Crystal; Symmetry; Method; Remark; Result
I4/mmm La2O2Te(102) on a P63/mmc Li3P(10-10) substrate; -; r2SCAN+rVV10; -; "ideal work of separation (W_sep) 0.890 J/m2; minimum atom–atom distance between film and substrate 1.80 Å; interface dipole Δ 0.123 eV"
WMo3Se8; P-6m2; r2SCAN+D4; -; net magnetic moment μ 0.00 μB per atom
P63/mmc InGaO3(10-10) on top of P-3m1 Pd3P2S8(0001), coincidence cell 2; -; r2SCAN+rVV10 with HSE06 band edges; -; "valence-band edge of the film above that of the substrate 0.237 eV; conduction-band edge of the film above that of the substrate 1.01 eV"
P6/mmm TaB2(10-11) on a P-6m2 WN(10-10) substrate; -; r2SCAN+rVV10; -; "ideal work of separation (W_sep) 1.66 J/m2; minimum atom–atom distance between film and substrate 1.57 Å; work function difference (film minus the substrate) -0.578 eV"
P63mc AlN(10-10) on Cmcm CaSO4(001); -; r2SCAN+rVV10; -; "ideal work of separation (W_sep) 0.683 J/m2; minimum atom–atom distance between film and substrate 1.89 Å; interface dipole Δ 0.489 eV"
Fm-3m Pt(100) on an Aem2 Bi2TeO5(100) substrate; -; r2SCAN+rVV10; -; "minimum atom–atom distance between film and substrate 2.06 Å; interface dipole Δ 1.31 eV"
Fm-3m Cu(111) on a Pnma NiSi(011) substrate; -; r2SCAN+rVV10; -; "ideal work of separation (W_sep) 3.02 J/m2; minimum atom–atom distance between film and substrate 2.20 Å; work function difference (film minus the substrate) 0.174 eV"
I-42d ZnSnAs2(110) on a P-4m2 AlInAs2(100) [zincblende (110)] substrate; -; r2SCAN+rVV10; -; "ideal work of separation (W_sep) 1.70 J/m2; minimum atom–atom distance between film and substrate 2.43 Å; interface dipole Δ -0.00154 eV"
F-43m ZnS(110) on top of P21/m ZrSe3(001); -; r2SCAN+rVV10 with HSE06 band edges; -; "valence-band edge of the film above that of the substrate -0.324 eV; conduction-band edge of the film above that of the substrate 2.13 eV"
Cmcm ScGe2(010) on Pnma CuSbS2(001); -; r2SCAN+rVV10; this method failed a lab check: work of separation; ideal work of separation (W_sep) 1.41 J/m2
Pbcn W2C(010) on Pnma SrCaSi(001); -; r2SCAN+rVV10; this method failed a lab check: work of separation; ideal work of separation (W_sep) 2.40 J/m2
NbMn2Ni9; P4/mmm; DFT-r2SCAN; -; "rigidity modulus 100 GPa; Young's modulus of elasticity 256 GPa"
MgI2/MoSSe vdW heterojunction; -; HSE06 with r2SCAN's spin-orbit shift; -; "theoretical band gap of the bottom layer 1.94 eV; theoretical band gap of the top layer 4.25 eV"
Im-3m Li(100) on a Fm-3m NdTe(100) substrate; -; r2SCAN+rVV10; -; "ideal work of separation (W_sep) 0.667 J/m2; minimum atom–atom distance between film and substrate 2.64 Å; work function difference (film minus the substrate) -0.159 eV"
Mo(110) contact to ML BiOCl; -; r2SCAN+rVV10 with HSE06 band edges; "the sheet didn't stay whole; this method failed a lab check: a barrier's change between two contacts, against spectra"; p-type Schottky barrier 3.68 eV
Fm-3m Pd(111) on a Pm-3m VRh3(111) substrate; -; r2SCAN+rVV10; -; "ideal work of separation (W_sep) 4.58 J/m2; minimum atom–atom distance between film and substrate 2.67 Å; work function difference (film minus the substrate) 0.240 eV"
amorphous SiO2/HfO2 interface modified by an oxide layer of 50 at.% Sr and 50 at.% Tb on a cation basis; -; DFT-r2SCAN; a learned potential made the glass; "threshold-voltage change (ΔV_TH) -0.758 V; thickness increase 2.56 Å; E_form per cation w.r.t. crystalline oxide -0.640 eV"
Sc6SiS4; Cmcm; DFT-r2SCAN; -; first-step mass gain due to Mg uptake 3.1 %
P63/mmc Re(10-10) on an Amm2 BaTiO3(100) substrate; -; r2SCAN+rVV10; -; "minimum atom–atom distance between film and substrate 2.03 Å; interface dipole Δ 0.402 eV"
interface of Cd0.625Hg0.375S with Hg0.0625Cd0.375Mg0.5625S (substrate: Cd0.625Hg0.375S(001)); -; HSE06+SOC; -; "conduction-band edge of the second layer above that of the first layer 1.04 eV; valence-band edge of the first layer above that of the second layer 0.552 eV; theoretical band gap of the first layer 1.37 eV; theoretical band gap of the second layer 2.96 eV"
P63/mmc Ti(10-11) on a Fm-3m KH(100) substrate; -; r2SCAN+rVV10; this method failed a lab check: work of separation; ideal work of separation (W_sep) 1.26 J/m2
P-6m2 WN(10-10) deposited on F-43m SiGe(110); -; r2SCAN+rVV10 with HSE06 band edges; this method failed a lab check: a barrier's change between two metals on one substrate; "n-type Schottky barrier 0.443 eV; p-type Schottky barrier 0.565 eV"
P63/mmc Re(0001) deposited on Fd-3m Gd2Ti2O7(110); -; r2SCAN+rVV10 with HSE06 band edges; "this method failed a lab check: a barrier's change between two metals on one substrate; 4f levels left out"; "n-type Schottky barrier 0.789 eV; p-type Schottky barrier 3.70 eV"
SnS2 on MoTe2; -; r2SCAN+rVV10; unreliable, as it has next to no gap; "adhesion energy 14.6 meV/Å^2; interlayer distance d 3.65 Å; interface dipole Δ 0.0528 eV"